First-principles data

| formula | space group | case | functional | remark | result |
|---|---|---|---|---|---|
| LaRh2P2 | I4/mmm | - | optB88-vdW | - | D(E) averaged from about 0.2 eV below to about 0.2 eV above E$_F$ 0.752 states/eV per atom |
| tetragonal PbZnCuAgTe$_4$ | #82 | - | r²SCAN+rVV10 | - | D(E) averaged from about 0.2 eV below to about 0.2 eV above E$_F$ 0.275 states/eV per atom |
| hexagonal MgCa$_5$ | #187 | - | DFT-HSE06 | - | D(E) averaged from about 0.2 eV below to about 0.2 eV above E$_F$ 0.985 states/eV per atom |
| rhombohedral CuHgBa$_2$ | #160 | - | HISS | - | D(E) averaged from about 0.2 eV below to about 0.2 eV above E$_F$ 0.822 states/eV per atom; Fermi-surface average of v$_F$ 3.848 10⁵ m/s |
| Cu2HgPbS4 | I-42m | at 1 GPa | WC | - | D(E) averaged from about 0.2 eV below to about 0.2 eV above E$_F$ 0.256 states/eV per atom |
| orthorhombic Lu$_3$SeP$_2$ | #71 | - | DFT-r2SCAN | - | D(E) averaged from about 0.2 eV below to about 0.2 eV above E$_F$ 0.228 states/eV per atom; Hill shear modulus 68.67 GPa; aggregate Young's modulus Y (VRH) 165.9 GPa; Voigt-Reuss-Hill Poisson ratio ν$_{VRH}$ 0.208; polycrystalline longitudinal sound velocity 4.645 km/s; S-wave velocity of the polycrystalline material 2.820 km/s |
| orthorhombic PdSbAs | #31 | - | DFT (LDA) | - | D(E) averaged from about 0.2 eV below to about 0.2 eV above E$_F$ 0.407 states/eV per atom |
| cubic BeSiB | #216 | - | vdW-DF2 | - | D(E) averaged from about 0.2 eV below to about 0.2 eV above E$_F$ 0.381 states/eV per atom; Fermi-surface average of v$_F$ 9.030 10⁵ m/s; directionally averaged bare plasma frequency 9.267 eV; ρ × λ (directional average) 5.617 10⁻¹⁶ Ω m² |
| trigonal Pt$_2$TaSSe$_5$ | #156 | +0.8% biaxial strain in the (0001) plane | HSE12+SOC | - | D(E) averaged from about 0.2 eV below to about 0.2 eV above E$_F$ 0.195 states/eV per atom |
| InAg4Sn | C2/m | on the lattice of AuAg4Sn | PBEsol+SOC | - | D(E) averaged from about 0.2 eV below to about 0.2 eV above E$_F$ 0.297 states/eV per atom |
| BaHfP2 | R-3m | - | vdW-DF-C09 | - | D(E) averaged from about 0.2 eV below to about 0.2 eV above E$_F$ 0.187 states/eV per atom; Fermi-surface average of v$_F$ 5.707 10⁵ m/s |
| tetragonal Zn$_2$CaGeSi | #119 | - | DFT-PBEsol | - | D(E) averaged from about 0.2 eV below to about 0.2 eV above E$_F$ 0.170 states/eV per atom; directionally averaged bare plasma frequency 5.505 eV; free-carrier plasma energy in the ab plane 6.609 eV; unscreened plasma frequency along c 1.888 eV; ρ × λ (directional average) 16.95 10⁻¹⁶ Ω m²; product of resistivity and electron mean free path in the ab plane 11.88 10⁻¹⁶ Ω m² |
| tetragonal SnCd$_4$Se$_5$ | #139 | +1% uniaxial strain along [110] | DFT-r2SCAN | - | D(E) averaged from about 0.2 eV below to about 0.2 eV above E$_F$ 0.132 states/eV per atom; strain energy 0.589 meV/atom; uniaxial stress (tension positive) 0.849 GPa |
| ZrPtAg2 | Cmcm | on the lattice of ZrPtPd2 | DFT (LDA) | - | D(E) averaged from about 0.2 eV below to about 0.2 eV above E$_F$ 0.814 states/eV per atom |
| cubic Ti$_3$HfN$_4$ | #221 | - | r²SCAN+D3(BJ) | - | D(E) averaged from about 0.2 eV below to about 0.2 eV above E$_F$ 0.420 states/eV per atom |
| tetragonal InScHf | #129 | - | rMS-RPBEl | - | D(E) averaged from about 0.2 eV below to about 0.2 eV above E$_F$ 0.896 states/eV per atom |
| tetragonal AuPtTi | #129 | - | r²SCAN+SOC | - | D(E) averaged from about 0.2 eV below to about 0.2 eV above E$_F$ 0.398 states/eV per atom |
| tetragonal InPd$_6$Hf | #123 | - | rMS-RPBEl | - | D(E) averaged from about 0.2 eV below to about 0.2 eV above E$_F$ 0.427 states/eV per atom |
| tetragonal InTa$_3$ | #123 | +2.4% biaxial strain in the (100) plane | DFT-PBEsol | - | D(E) averaged from about 0.2 eV below to about 0.2 eV above E$_F$ 0.569 states/eV per atom; Fermi-surface average of v$_F$ 3.572 10⁵ m/s; strain energy 14.23 meV/atom; mean in-plane stress σ$_∥$ (positive = tensile) 5.071 GPa |
| Pt2CdZn | P4/mmm | - | r²SCAN+D3(BJ)-ATM+SOC | - | D(E) averaged from about 0.2 eV below to about 0.2 eV above E$_F$ 0.221 states/eV per atom; Fermi-surface average of v$_F$ 10.90 10⁵ m/s |
| tetragonal PdV$_8$ | #139 | at 3 GPa | r²SCAN+SOC | - | D(E) averaged from about 0.2 eV below to about 0.2 eV above E$_F$ 0.988 states/eV per atom |
| Au5In | P-62m | - | AM05 | - | D(E) averaged from about 0.2 eV below to about 0.2 eV above E$_F$ 0.290 states/eV per atom |
| monoclinic In$_3$Se$_2$S$_2$ | #12 | - | DFT-r2SCAN | - | D(E) averaged from about 0.2 eV below to about 0.2 eV above E$_F$ 0.184 states/eV per atom |
| AuSnBi | F-43m | - | DFT-r2SCAN | doubtful | D(E) averaged from about 0.2 eV below to about 0.2 eV above E$_F$ 0.371 states/eV per atom |